| Crystal | Space group | Method | Energy of formation [eV/atom] |
|---|---|---|---|
| CdNpBr6 | C2/m, monoclinic | r2SCAN+rVV10 | -1.4 |
| Fr4RbBr5 | Immm, orthorhombic | r2SCAN+rVV10 | -1.9 |
| Ca2PdInO6 | P21/c, monoclinic | r²SCAN | -1.9 |
| YIrSi2 | Cmcm, orthorhombic | r²SCAN | -1.0 |